Computed values

r2SCAN+rVV10 run on bilayer of MoSiGeN4 (N-Si-N-Mo-N-Ge-N from the bottom) sliding from AbBcBbA BcCaCcB to AbBcBbA CaAbAaC stacking, anion positions in capital letters, lowest atomic plane first finished: lattice constant (fixed at the monolayer value) = 2.942 angstrom
r2SCAN+rVV10 run on bilayer of GaSe-type GaInTe2 (Te-Ga-In-Te from the bottom) on GaSe-type GaInTe2 (Te-In-Ga-Te from the bottom) sliding from AbbA BaaB to AbbA CbbC stacking, anion positions in capital letters, lowest atomic plane first (remark: not checked against measurements) finished: lattice constant (fixed at the monolayer value) = 4.176 angstrom, magnitude of the electrostatic potential step across a lone GaSe-type GaInTe2 layer on this lattice = 0.125 V, interlayer binding energy (in AbbA CbbC stacking) = 14.43 meV/Å², sliding energy barrier out of the AbbA CbbC stacking = 22.96 meV per unit cell, sliding barrier per area (out of AbbA CbbC stacking) = 1.520 meV/Å², sliding barrier out of AbbA BaaB stacking = 19.46 meV per unit cell
r2SCAN+rVV10 run on a bilayer of ZrSSe (S-Zr-Se from the bottom) on SnSe2 sliding from AbC AcB to AbC BaC stacking, sites lettered from the bottom, anions in capitals, strained to a common lattice (remark: not checked against measurements) finished: a-axis lattice constant = 3.773 angstrom, biaxial strain in the SnSe2 layer = -1.11 %, biaxial mismatch strain in the ZrSSe (S-Zr-Se from the bottom) layer = 1.07 %, size of the electrostatic potential jump across an isolated ZrSSe layer strained to this lattice = 0.092 V, change in the electrostatic potential jump, upper minus lower vacuum = -9.7 mV, switchable 2D sheet polarization (half the size of the change in dipole per area normal to the plane) = 0.043 pC/m
optB86b-vdW run on 6-layer stack of BN in Ab Ca Ab Bc Ca Ab stacking, anion positions in capital letters, lowest atomic plane first (remark: not checked against measurements) finished: lattice constant (fixed at the monolayer value) = 2.510 angstrom, electrostatic potential difference (vacuum above minus vacuum below) = 438.2 mV, out-of-plane 2D polarisation (positive upwards) = 3.88 pC/m
rev-vdW-DF2 run on bilayer of α-In2Se3-type Al2Te3 (fourfold side up) on α-In2Se3-type Al2Te3 (fourfold side down) sliding from AbBcA BcAaB to AbBcA CaBbC stacking, anion positions in capital letters, lowest atomic plane first (remark: not checked against measurements) finished: lattice constant (fixed at the monolayer value) = 4.094 angstrom
r2SCAN+rVV10 run on a parallel bilayer of CdI2-type ZnBr2 sliding from AbC AbC to AbC BcA stacking, sites lettered from the bottom, anions in capitals finished: lattice constant (fixed at the monolayer value) = 3.724 angstrom
r2SCAN+rVV10 run on monolayer of In2SeTe2 adopting the α-In2Se3 structure, layer sequence Te–In–Se–In–Te from top to bottom, polar initial geometry, 4-coordinated metal lower and 6-coordinated metal upper, then relaxed finished: a-axis lattice constant = 4.264 angstrom
LDA run on a parallel bilayer of GaS sliding from AbbA BccB to AbbA CaaC stacking, under a vertical pressure of 1 GPa, sites lettered from the bottom, anions in capitals (remark: not checked against measurements) finished: lattice constant (fixed at the monolayer value) = 3.532 angstrom, change in the electrostatic potential jump, upper minus lower vacuum = 65.1 mV, switchable 2D sheet polarization (half the size of the change in dipole per area normal to the plane) = 0.288 pC/m, sliding energy barrier = 21.92 meV per unit cell, E_barrier/A for interlayer sliding = 2.028 meV/Å^2, interlayer shear strength = 504 MPa